Calculated properties

crystal & symmetry & measured & functional & result \\
\hline
monoclinic CuTh2(PO4)3 & C2/c, #15 & - & r²SCAN & net spin moment 0.00 μ_B/atom \\
CsCl-type thallous chloride & - & density 7 g/cm³ (cubic, 293 K), cohesive energy 117.5 kcal/mol (298 K) & r2SCAN+rVV10 & mass per unit volume 7.29 g cm⁻³; energy above the convex hull of competing phases -217 meV atom⁻¹; atomization energy per atom 3.05 eV atom⁻¹ \\
monoclinic RbKLuF5 & C2/m, #12 & - & r2SCAN+rVV10 & heat of formation -3.74 eV atom⁻¹ \\
monoclinic Na2TiO3 & C2/c, #15 & Na2TiO3 (A): formation enthalpy -1576.1 kJ/mol (298 K) & r2SCAN+rVV10 & heat of formation -2.62 eV atom⁻¹ \\
orthorhombic BaAl4Te7 & Pmn2_1, #31 & - & HSE06 & computed minimum direct band gap 2.39 eV; computed E_gap with SO coupling 2.18 eV \\
LiTi2Zn2Al & P4/mmm & - & PBEsol with the coupling to phonons & electronic heat capacity coefficient γel 11.14 mJ/(mol K²) \\
monoclinic HfAu4 & P2_1/m, #11 & - & r²SCAN & mass per unit volume 18.05 g cm⁻³; energy above the convex hull of competing phases -23 meV atom⁻¹; atomization energy per atom 4.43 eV atom⁻¹; DOS at the Fermi level 0.28 per eV per atom \\
Mg(SCN)2 & P21/c & - & r²SCAN & mass per unit volume 1.95 g cm⁻³; energy above the convex hull of competing phases 235 meV atom⁻¹; atomization energy per atom 4.88 eV atom⁻¹ \\
trigonal CaMn2Bi2 & P-3m1, #164 & - & r²SCAN & heat of formation -0.42 eV atom⁻¹ \\
rhombohedral indium sulphide & R3m, #160 & - & r²SCAN & lightest principal electron mass 0.19 m_0; largest principal value of the conduction-band effective mass tensor 0.20 m_0; m*_DOS,e 0.19 m_0; CB to CB+1 separation ΔE at the CBM k-point 1.99 eV; smallest splitting between the lowest and next conduction bands near the conduction band minimum 1.91 eV; smallest principal effective mass of holes 1.18 m_0 \\
tetragonal KNa2TaSe4 & I-42m, #121 & - & r²SCAN & mass per unit volume 3.92 g cm⁻³; atomization energy per atom 3.86 eV atom⁻¹ \\
Be(OH)F & Pna21 & - & r2SCAN+rVV10 & computed band gap 7.63 eV \\
BeAl2Se4 & Fd-3m & - & r²SCAN & electronic dielectric constant 6.77 \\
orthorhombic Mg2GeSe4 & Pnma, #62 & - & r²SCAN & εs 10.6 \\
orthorhombic zinc fluoroberyllate & Cmcm, #63 & - & HSE06 & computed minimum direct band gap 7.98 eV \\
hexagonal SrPb2Cl6 & P-62m, #189 & - & the Bethe-Salpeter equation (on r2SCAN's bands) & S1 exciton binding energy (BSE) 0.315 eV; energy of the first bright exciton relative to the lowest singlet exciton 16 meV; total oscillator strength of the first bright excitonic transition 1.90 per nm³; lowest bright exciton oscillator strength for optimally polarised light 5.7 per nm³; singlet–triplet energy gap ΔEST 137.9 meV \\
tetragonal SrBe3P3 & P4_2mc, #105 & - & r²SCAN & net spin moment 0.00 μ_B/atom \\
Mg3Ga2Si3N8 & P-4 & - & r2SCAN+rVV10 & mass per unit volume 3.97 g cm⁻³; energy above the convex hull of competing phases 51 meV atom⁻¹; atomization energy per atom 5.21 eV atom⁻¹ \\
AlSn2TaO8 & P2 & - & r²SCAN & computed band gap 3.86 eV \\
orthorhombic indium monoiodide & Cmcm, #63 & electronic permittivity 7.7 & r²SCAN & electronic dielectric constant 9.11 \\
tetragonal LiPd2H2 & I4/mmm, #139 & - & PBEsol & Allen–Dynes logarithmic average frequency 35.3 meV; London penetration depth λL in the clean limit 42 nm; clean-limit coherence length 4967 nm; relative width of the superconducting gap distribution on the Fermi surface 160 %; electron–phonon coupling constant times mean square phonon energy 1506 meV² \\
orthorhombic Pt4B & Pmma, #51 & - & r²SCAN & mass per unit volume 18.15 g cm⁻³; energy above the convex hull of competing phases 17 meV atom⁻¹; atomization energy per atom 5.96 eV atom⁻¹; DOS at the Fermi level 0.56 per eV per atom \\
hexagonal MoCrC2 & P-6m2, #187 & - & PBEsol & αK_T (PBEsol, 300 K) 4.47 MPa/K \\
orthorhombic LiSbS2 & Fdd2, #43 & - & r²SCAN & ion-clamped dielectric constant (r²SCAN) 14.37 \\